| Formula | Symmetry | System | Method | Remark | Result |
|---|---|---|---|---|---|
| rhombohedral BaTiO₃ | - | Ir_{Ba} center | DD-RSH-CAM | - | nearest-neighbour distance d_NN of Ir (neighbour: O), charge +2 1.91 Å; off-centre displacement of the Ir atom at charge +2 1.15 Å; nearest-neighbour distance d_NN of Ir (neighbour: O), charge +1 1.92 Å; off-centre displacement of the Ir atom at charge +1 1.00 Å; nearest-neighbour distance d_NN of Ir (neighbour: O), charge 0 1.97 Å; off-centre displacement of the Ir atom at charge 0 1.52 Å |
| wurtzite GaN | P6₃mc, #186 | Fe_{Ga}-Nᵢ complex, charge -1, spin 3/2, about Cs symmetry, nucleus: Ga with 5 N at 1.92 to 2.03 Å, 3.17 Å from the atom with the most spin | DD-PBE0 on HSE06 geometries | - | ⁶⁹Ga quadrupolar coupling constant C_Q 28.7 MHz; spin density integrated over the atom's Voronoi cell 0.004 electrons |
| W | Im-3m | adsorbed atomic Cl on the (110) surface, unreconstructed, with the step along [1-11], on the vicinal (5 4 -1) surface with terraces 11.6 Å wide, one Cl per 8.2 Å of step, with Cl at the step, bonded to 2 W of the step's edge and 1 W of the terrace | GGA-PBEsol | not checked against measurements; on a coarse k-mesh; may be a saddle | site energy referenced to the most favourable position at the step 0.39 eV |
| amorphous InGaZnO4 (cooled at 3 K/ps) | - | In atom (with a share of the trapped electrons; neighbours O at 2.19, 2.19, 2.37 and 2.38 Å; nearest metal Ga at 2.64 Å; 4.89 Å from the defect) at an O vacancy holding one H (charge -1; as H on metal; the missing O was bonded to 1 In, 1 Ga and 1 Zn; nearest metals Zn at 1.7 Å, In at 2.0 Å, Ga at 2.6 Å, Ga at 3.4 Å and Ga at 3.6 Å) | r²SCAN ΔSCF | not checked against measurements; a learned potential made the glass; metals trap two of the electrons, and in HSE06 such forms are almost never as stable as charge +1; without the cell's charged background, about 0.2 eV higher per unit of positive charge | ΔBE(In 3d) relative to the In mean in the defect-free film -0.25 eV |
| Ni₃Si | Pm-3m, #221 | Clᵢ center, a further low-energy defect structure, host Ni shifted out of lattice positions, 6 Ni and 2 Si around the Cl atom, which lies 1.24 Å from the closest ideal Ni site | r²SCAN | - | ħω_min of the three Cl normal modes (frozen host) 20 meV; ħω_2 of Cl in the frozen host (ω_1 ≤ ω_2 ≤ ω_3) 29 meV; ħω_max of the three Cl modes (fixed host) 59 meV |
| alpha-cristobalite SiO₂ (101) surface carrying 4.9 × 10¹⁴ single silanols/cm² | - | band of the O-H stretch of weakly hydrogen-bonded OH bonded to Hf and Si (one mode per cell) at the reacting site after the step O-Hf(OMe)3* + H2S → O-Hf(OMe)2(SH)* + MeOH (earlier: Hf(OMe)4 monomer binds at O-H and loses OMe as MeOH), cell covering 1.6 square nanometres | r²SCAN+rVV10 | the product may have lower forms | avg. bond length (stretching bonds) 0.973 Å; bond-parallel Cartesian force constant k_∥ between the two bonded atoms 44.9 eV/Å²; H···O H-bond distance 2.35 Å |
| amorphous In-Ga oxide (In:Ga = 2:1) | - | O atom (bonded to 1 In and 2 Ga; 3.67 Å from the defect) at interstitial H (charge +1; as a hydroxyl; nearest metals Ga at 2.5 Å, In at 2.7 Å, In at 2.8 Å, Ga at 3.1 Å and In at 3.1 Å) | r²SCAN | not checked against measurements; a learned potential made the glass; includes a lasting rearrangement of the glass; without the cell's charged background, about 0.2 eV higher per unit of positive charge; with the core hole its sign may differ | O 1s binding energy shift in the initial-state approximation, relative to the O mean in the pristine film -0.36 eV; initial-state O 1s core-level shift (CLS) from the same atom's binding energy in the pristine structure 0.29 eV |
| Gd-substituted Pbca HfO₂ (antipolar orthorhombic), Gd/(all cations) = 12.5%, compensating O vacancy site fraction = 3.12% | - | in-plane lattice fixed to the polar phase's (111) plane at -2% biaxial strain, most stable orientation of this phase, one Hf₂₈Gd₄O₆₂ special quasirandom structure | HSE06 on r²SCAN+rVV10 geometries | not checked against measurements; 4f levels left out | energy of the highest filled state with respect to the polar Pca2_1 film's, with the anions as the alignment reference -0.07 eV; ΔE_C relative to the polar Pca21 film (aligned at the anions) 0.14 eV |
| the aqueous cleavage of the B-O bond of B(OH)F-OSi(OH)3 (a cluster model of borosilicate glass) by HF with HCl | - | 3 further explicit waters, etchant at 1 mol/L, its parts already together, associative path | ωB97M-V/C-PCM//B3LYP-D4 | this method missed its lab check; in ωB97M-V/SMD it lies below a neighboring minimum, so is no barrier from that side | relative Gibbs energy of TS2 (hydrogen transfer, 25 °C, separated reactants as zero) 6.4 kJ mol⁻¹ |
| MgO | Fm-3m, #225 | C_{O} center, M_tot = 1 μ_B at q = +3, M_tot = 2 μ_B at q = +2, metastable state at q = +2 | DD-r²SCAN | it has rearranged away from the named sites; one charge is never the lowest (negative U) | mass-weighted atomic displacement between the relaxed +3 and +2 charge states 3.04 amu^½ Å; largest atom displacement on changing charge state, +3/+2 0.43 Å |
| adlayer of EtCp on Al-terminated NiAl(100) | - | 1.0 nm² of surface per periodic cell | optB88-vdW//rev-vdW-DF2 | not checked against measurements; at best metastable in rev-vdW-DF2; a forced packing, past saturation | E_f per adsorbate at 5.0 nm⁻² (average, referenced to CH₄(g) and H₂(g)) 6.25 eV |
| a Si dangling bond (backed by three N) with As in place of the Si near the interface of Si3N4 on the polar faces of GaN | - | 1.0 Å into the amorphous Si3N4 from interface 2, the N face, (000-1), of GaN against Si3N4 | r²SCAN | one site in one model; one charge is only metastable; includes a wider rearrangement of the stack; the same calculation in HSE06 missed its lab check | Fermi level position above the GaN VBM where the stable charge state changes between 0 and -2 2.76 eV |
| La substituting for Hf in a Mo(110)/monoclinic HfO₂(010)/Mo(110) stack | - | distance to the outermost electrode plane 8.0 Å, interface 1, in HfO₂ (monoclinic), coordination 7 O, sheet density 9.4×10¹³ cm⁻² | HSE | one site in one model | q at E_F of the electrode -1 e; number of electrons transferred from the defect to the electrode (Bader) -0.26; closest-neighbor bond length of the La atom, to O 2.220 Å; Q_Bader(La) 2.18 e |
| Ag diffusion along the coincidence interface of Cu(111) with bcc Ta(110) | - | matched at 14:10 surface cells, rotated by 10.2°, Ta strained by 3.1% and -2.7% | RPBE | the same calculation in r2SCAN missed its lab check; an idealized interface | vacancy-mediated migration barrier of substitutional Ag on Cu sites along [-101], as an Ag–vacancy pair 0.86 eV; vacancy-mediated migration barrier of substitutional Ag on Cu sites along [1-21], as an Ag–vacancy pair 0.86 eV |
| clean monoclinic HfO₂(-111) | - | reaction AlCl3 → AlCl2* + Cl* (dissociative adsorption), calculated in a cell of 1.31 square nanometers | r²SCAN+rVV10 | charges from the smooth valence density | summed Bader charge of the atoms from the gas phase in the adsorbed-product state 0.15 e |
| HCHO* dissociating to CH₂* + O* on Ir(111) at 2.5 Me-amd/nm² | - | 1.61 nm² cell, Me-amd: N,N'-dimethylacetamidinate | optB88-vdW//rev-vdW-DF2 | not checked against measurements | reaction energy E_rxn, non-interacting separate adsorbates 0.00 eV |